We ran DFT (r2SCAN) on Ni$_{6}$NbZr (P$\bar{6}$m2, No. 187) and found that its elastic constant C$_{11}$ is 347 GPa, its elastic constant C$_{12}$ is 144 GPa, its elastic constant C$_{13}$ is 135 GPa, its elastic constant C$_{33}$ is 368 GPa and its elastic constant C$_{44}$ is 63.4 GPa.
When Ba3PbO4 (C2/m) is calculated with DFT (r2SCAN), the elastic constant C$_{11}$ is 95.3 GPa, the elastic constant C$_{12}$ is 48.9 GPa, the elastic constant C$_{13}$ is 35.8 GPa, the elastic constant C$_{22}$ is 111 GPa, the elastic constant C$_{23}$ is 43.6 GPa and the elastic constant C$_{33}$ is 77.2 GPa.
We ran DFT (r2SCAN) on Pd$_{2}$YBaAs$_{2}$ (P$\bar{3}$m1, No. 164) and found that its elastic constant C$_{11}$ is 159 GPa, its elastic constant C$_{12}$ is 90.6 GPa, its elastic constant C$_{13}$ is 42.1 GPa, its elastic constant C$_{33}$ is 115 GPa, its elastic constant C$_{44}$ is 32.8 GPa and its elastic constant C$_{14}$ is 6.5 GPa.
When GaInSrBa (Amm2, No. 38) is calculated with DFT (r2SCAN), the elastic constant C$_{44}$ is 12.8 GPa, the elastic constant C$_{55}$ is 20.0 GPa and the elastic constant C$_{66}$ is 26.2 GPa.
When CuAgF$_{3}$ (C2/m, No. 12) is calculated with DFT (r2SCAN), the elastic constant C$_{44}$ is 24.8 GPa, the elastic constant C$_{55}$ is 6.8 GPa, the elastic constant C$_{66}$ is 7.0 GPa, the elastic constant C$_{15}$ is -14.4 GPa, the elastic constant C$_{25}$ is -6.5 GPa and the elastic constant C$_{35}$ is -15.9 GPa.
When Pd$_{4}$LaTe$_{2}$ (P4$_{2}$/mnm, No. 136) is calculated with DFT (r2SCAN), the elastic constant C$_{11}$ is 139 GPa, the elastic constant C$_{12}$ is 101 GPa, the elastic constant C$_{13}$ is 93.7 GPa, the elastic constant C$_{33}$ is 169 GPa, the elastic constant C$_{44}$ is 35.5 GPa and the elastic constant C$_{66}$ is 35.5 GPa.
We ran DFT (r2SCAN) on AgBa$_{8}$ (I4/mmm, No. 139) and found that its elastic constant C$_{11}$ is 12.6 GPa, its elastic constant C$_{12}$ is 6.2 GPa, its elastic constant C$_{13}$ is 6.8 GPa, its elastic constant C$_{33}$ is 18.4 GPa, its elastic constant C$_{44}$ is 6.8 GPa and its elastic constant C$_{66}$ is 7.2 GPa.
We ran DFT (r2SCAN) on PtMg$_{4}$Si$_{2}$ (R$\bar{3}$m, No. 166) and found that its elastic constant C$_{11}$ is 112 GPa, its elastic constant C$_{12}$ is 46.7 GPa, its elastic constant C$_{13}$ is 32.0 GPa, its elastic constant C$_{33}$ is 174 GPa, its elastic constant C$_{44}$ is 33.5 GPa and its elastic constant C$_{14}$ is -1.3 GPa.
When MoVTi (Imma, No. 74) is calculated with DFT (r2SCAN), the elastic constant C$_{11}$ is 301 GPa, the elastic constant C$_{12}$ is 137 GPa, the elastic constant C$_{13}$ is 150 GPa, the elastic constant C$_{22}$ is 233 GPa, the elastic constant C$_{23}$ is 151 GPa and the elastic constant C$_{33}$ is 248 GPa.
When CoMoB (Pnma, No. 62) is calculated with DFT (r2SCAN), the elastic constant C$_{44}$ is 232 GPa, the elastic constant C$_{55}$ is 196 GPa and the elastic constant C$_{66}$ is 231 GPa.
When CdCu$_{2}$Nd$_{2}$ (Cmmm, No. 65) is calculated with DFT (r2SCAN), the elastic constant C$_{11}$ is 82.5 GPa, the elastic constant C$_{12}$ is 57.9 GPa, the elastic constant C$_{13}$ is 59.4 GPa, the elastic constant C$_{22}$ is 90.0 GPa, the elastic constant C$_{23}$ is 42.7 GPa and the elastic constant C$_{33}$ is 71.4 GPa.
When MgCrF4 (C2/c) is calculated with r²SCAN+U, the elastic constant C$_{46}$ is 0.0 GPa.